Simulation summary

Crystal & Case & Theory & Remark & Result \\
\hline
reduced-density amorphous InGaZnO$_{4}$ (ρ = 5.53 g cm⁻³) & O atom (neighbours Ga at 1.91 Å (which has 4 O), Zn at 1.98 Å (4 O), Zn at 2.06 Å (4 O), In at 2.27 Å (5 O); 2.33 Å from the defect) at an O vacancy (charge +2; the missing O was bonded to 1 Ga and 2 Zn; nearest metals Zn at 2.2 Å, Ga at 2.3 Å, Zn at 2.5 Å, Zn at 3.1 Å and Ga at 3.7 Å), 1 eV broadening, energy scale calibrated to ZnO's measured peak & LAK with a full core hole on r2SCAN geometries & such values missed their lab check; a learned potential made the glass & onset of the O K-edge absorption (where the cross-section reaches 0.25 Mb) 532.53 eV; centroid of the O K-edge absorption (over 528 to 548 eV) 538.19 eV; peak energy of the O K-edge absorption (1st of 2 peaks) 534.4 eV; peak energy of the O K-edge absorption (2nd of 2 peaks) 543.6 eV \\
gas-phase dissociative ionization e⁻ + ZnEt(OEt) → Zn(OEt)⁺ + C2H5 + 2 e⁻ & - & B2GP-PLYP-D3(BJ)//ωB97X-D3(BJ) & not checked against measurements & thermochemical threshold energy at 0 K 11.06 eV \\
tetragonal P42/nmc phase of Hf$_{0.5}$Zr$_{0.5}$O$_{2}$ with V substituting on 12.5% of the cation sublattice, charge-balanced by vacancies on 3.12% of the cation sites & stress-free, one quasi-random Zr14Hf13V4O64 cell & r2SCAN+rVV10 & the tetragonal cell is distorted, and is tetragonal only on average & mean Born effective charge of V 5.00 e; mean Born effective charge of Hf 5.38 e; mean Born effective charge of Zr 5.42 e; mean Born effective charge of O -2.59 e \\
second transition state in the aqueous cleavage of the Hf-O bond of Hf(OH)2F-OHf(OH)3 (a cluster model of HfO2) by H2O2 (keeping its O-O bond) & 3 further explicit waters, etchant at 1 mol/L, a path on which the metal first binds the new group; at this point: H transfer & B3LYP-D4/C-PCM & - & Hf-O distance (bond to the leaving group) 2.163 Å; magnitude of the imaginary frequency 543 cm-1 \\
CuAu-I ordered In$_{0.5}$Ga$_{0.5}$As & $\mathrm{C_{As}}$, In and Ga in alternate (001) planes (the real alloy is mostly random), charge -1, C2v symmetry, atom: the defect's C, with 2 Ga and 2 In as neighbours & r²SCAN & - & on-site force constant (stiffest axis, with all other atoms held) 12.7 eV/Å²; on-site force constant (middle axis, with all other atoms held) 11.9 eV/Å²; on-site force constant (softest axis, with all other atoms held) 11.1 eV/Å² \\
PF adsorbed on Rh(211) & - & optB88-vdW//rev-vdW-DF2 & the same calculation in rev-vdW-DF2 missed its lab check & formation energy (against HF(g), PH3(g) and H2(g)) -3.22 eV \\
reaction CH2NH2* → CH2NH* + H* on Si-terminated ZrSi2(021) (axes c < a < b) & - & r2SCAN+rVV10//rev-vdW-DF2 & not checked against measurements & reaction energy (each species adsorbed separately) 0.02 eV \\
(41-53) twin interface in WC-type MoP & - & r²SCAN & not checked against measurements & grain boundary energy 1.928 J/m²; excess volume per area 0.31 Å \\
gaseous Ru(PhEt)(dmbd) & name: (2,3-dimethylbutadiene)(ethylbenzene)ruthenium & r2SCAN-D4//ωB97X-D3(BJ) & not checked against measurements; the ion is at best metastable & adiabatic electron affinity -0.44 eV; anion vertical detachment energy 0.31 eV \\
vapor-phase conversion of Zn(C$_{2}$H$_{5}$)$_{2}$ to Zn(CH$_{3}$CH(CH$_{3}$)O)(C$_{2}$H$_{5}$) by protonolysis with CH$_{3}$CH(CH$_{3}$)OH (byproduct C$_{2}$H$_{6}$) & - & PBE0-D3(BJ)//ωB97X-D3(BJ) & - & reaction enthalpy at 298 K -75.0 kJ/mol \\
slab of Pca2_1 Hf$_{0.5}$Zr$_{0.5}$O$_{2}$(001) in contact on both sides with the Si face of short-circuited WSi$_{2}$(001) electrodes & 8 cation planes thick, ordered alloy, tetragonal WSi2 strained to fit the film, abrupt single-domain model, polarization counted from cubic fluorite, polarized from bottom to top, with one O moved from the film's outermost layer into the electrode at the top interface, one per 53 Å², neutral cell & r2SCAN+rVV10 & not checked against measurements & distance from the emptied site to the nearest Zr (after relaxation) 1.98 Å; distance from the emptied site to the nearest W (after relaxation) 2.54 Å; distance from the emptied site to the nearest O (after relaxation) 2.14 Å; distance from the emptied site to the nearest Hf (after relaxation) 2.17 Å; distance from the moved O to the nearest W (after relaxation) 2.15 Å; distance from the moved O to the nearest Si (after relaxation) 1.66 Å \\
aqueous conversion of [Y(C2H4NO2)(H2O)6]²⁺ (dodecahedral, singlet, ligand bound by 1 amine N and 1 carboxyl O) to [Y(C2H5NO2)(OH)(H2O)7]²⁺ (capped square antiprismatic, singlet, ligand bound by 1 carboxyl O, protonated at amine N) & balanced by liquid water; ligand, in any protonation state: glycinate & PBE0-D3(BJ)/SMD//B3LYP-D4 with no outer waters & not checked against measurements & standard Gibbs energy change at 25 °C 33.2 kJ/mol \\
β-silicon nitride & $\mathrm{H_{i}}$, charge -1, Cs symmetry & r²SCAN & - & mean distance from H to 2 Si neighbours (for the defect's H) 1.588 Å; net spin moment 0 μB \\
gaseous bis(bis(trimethylsilyl)amido)tin (Sn(hmds)2) & Sn atom (bonded to 2 N), isolated molecule & HSE06 ΔSCF on r2SCAN+rVV10 geometries & - & core-level Sn 3d5/2 binding-energy shift (relative to Sn bonded to 4 C in gaseous SnMe4) 0.66 eV \\
gas-phase reaction Ti(OMe)3(OtBu) → Ti(OMe)3 + OtBu & - & PBE0-D3(BJ) & - & Ti-O distance to the leaving ligand in the reactant 1.790 Å; total Wiberg-Mayer bond order to the leaving ligand 0.98; relaxed force constant of the bond that breaks 355 N/m; Bader charge on the leaving ligand in the reactant -0.56 e; electronic dissociation energy to unrelaxed fragments 456 kJ/mol \\
gaseous WH5⁺ & triplet, rearranged, cation of: tungsten pentahydride & ωB97X-D3(BJ) & - & Hirshfeld charge on the W atom 0.86 e; least positive Hirshfeld charge on one H atom -0.04 e; most positive Hirshfeld charge on one H atom 0.11 e; Hirshfeld spin population on the W atom 1.86; lowest Hirshfeld spin population on one H atom 0.02; highest Hirshfeld spin population on one H atom 0.04 \\